Simulation summary

ωB97M-V//ωB97X-D3(BJ) gives the gas-phase dissociation NbF4(OiPr)⁺ → NbF3(OiPr) + F⁺ (remark: not checked against measurements; the ion is at best metastable) a dissociation energy (T = 0 K) of 12.63 eV. r2SCAN gives a Ga atom (bonded to 4 O; 3.92 Å from the defect) at interstitial H (charge -1; as H on metal; nearest metals Ga at 1.5 Å, Ga at 2.5 Å, Ga at 2.7 Å, In at 2.9 Å and In at 3.2 Å) in amorphous indium gallium zinc oxide with an atomic ratio of In:Ga:Zn = 2:3:1 (remark: such values missed their lab check; a learned potential made the glass; usually not the lowest form at this charge) a ⁷¹Ga NMR quadrupolar coupling parameter C_Q of 11.3 MHz and an EFG asymmetry parameter η of 0.44. HSE06 on r2SCAN geometries gives a Ga atom (bonded to 4 O at 1.81 to 1.92 Å) (the lower in coupling of 2 such) in amorphous indium gallium zinc oxide with an atomic ratio of In:Ga:Zn = 1:4:1 (defect-free, quenched sample 3) (remark: such values missed their lab check; a learned potential made the glass) a ⁷¹Ga NMR quadrupolar coupling parameter C_Q of -20.4 MHz. binary-encounter-Bethe (BEB) theory on G0W0 levels//ωB97X-D3(BJ) gives gaseous AlH(OiPr) (name: hydrido(isopropoxo)aluminium) (remark: not checked against measurements) an electron-impact ionization rate constant (Maxwellian EEDF, T_e = 2 eV) of 5.4e-16 m³/s, an electron-impact ionization rate constant (Maxwellian EEDF, T_e = 3 eV) of 3.6e-15 m³/s, an electron-impact ionization rate constant (Maxwellian EEDF, T_e = 5 eV) of 2.1e-14 m³/s and an electron-impact ionization rate constant (Maxwellian EEDF, T_e = 10 eV) of 1e-13 m³/s.